{"formula": "Al1 Rh8", "sg": "I4/mmm, tetragonal", "case": "(1 1 0) slab, film 17.0 angstroms in thickness", "xc": "r²SCAN", "workfunction [eV]": 5.0}
{"formula": "Al1 Co1 Rh2", "sg": "Fm-3m, cubic", "case": "(1 1 0) slab, film 8.3 angstroms in thickness", "xc": "HSE06", "workfunction [eV]": 4.7}
{"formula": "Al1 Ta5 W4", "sg": "P4/mmm, tetragonal", "case": "(1 1 0) slab, film 9.2 angstroms in thickness", "xc": "HSE06", "workfunction [eV]": 5.0}
{"formula": "Ti2ZnSn", "sg": "I4/mmm", "case": "(100) surface, 6.0 Å film", "xc": "rev-vdW-DF2", "workfunction [eV]": 4.2}
{"formula": "B4 Co2 Ta1", "sg": "Immm, orthorhombic", "case": "(0 0 1) slab, film 18.5 angstroms in thickness", "xc": "HISS", "workfunction [eV]": 5.5}
{"formula": "Ag6 Mg8 Sn1", "case": "(10-11)-cut slab, roughly 13 angstroms thick, using the ordered phase's crystallographic axes, outermost silver atoms replaced by zinc", "xc": "r²SCAN", "workfunction [eV]": 4.0}
{"formula": "Au1 Zr8", "sg": "I4/mmm, tetragonal", "case": "(1 1 0) slab, film 13.5 angstroms in thickness", "xc": "HSE06", "workfunction [eV]": 3.7}
{"formula": "Eu2 H6 Ru1", "sg": "Fm-3m, cubic", "case": "(1 1 0) slab, film 7.8 angstroms in thickness", "xc": "r²SCAN", "workfunction [eV]": 2.7}
{"formula": "Mg2ZnSi", "sg": "Amm2", "case": "(010) surface, 7.8 Å film", "xc": "HISS", "workfunction [eV]": 4.2}
{"formula": "Nb1 Ni2 Rh1", "sg": "Pmmn, orthorhombic", "case": "(0 0 1) slab, film 9.2 angstroms in thickness", "xc": "HSE06", "workfunction [eV]": 4.6}
{"formula": "Ni4 Ti1", "sg": "I4/m, tetragonal", "case": "(1 1 0) slab, film 15.9 angstroms in thickness", "xc": "PBEsol", "workfunction [eV]": 4.6}
{"formula": "Ag1 Pd2 Sn1", "sg": "Fm-3m, cubic", "case": "(1 1 0) slab, film 4.5 angstroms in thickness", "xc": "rev-vdW-DF2", "workfunction [eV]": 4.7}
{"formula": "cobaltous chromate (CoCrO4)", "sg": "Cmcm, orthorhombic", "case": "(1 1 0) slab, film 13.4 angstroms in thickness", "xc": "PBEsol", "remark": "doubtful", "workfunction [eV]": 4.7}
{"formula": "In5 Sc1 Ti4", "sg": "P4/mmm, tetragonal", "case": "(1 0 1) slab, film 11.9 angstroms in thickness", "xc": "optPBE-vdW", "workfunction [eV]": 3.9}
{"formula": "P1 Pd6 Sb2", "sg": "P-62m, hexagonal", "case": "(10-10) slab, film 12.0 angstroms in thickness", "xc": "PBEsol", "workfunction [eV]": 4.7}
{"formula": "BaMg2Au", "case": "(001) film, about 13 Å thick (on the ordered crystal's own axes), with Li for the outermost Mg", "xc": "HSE06", "workfunction [eV]": 2.8}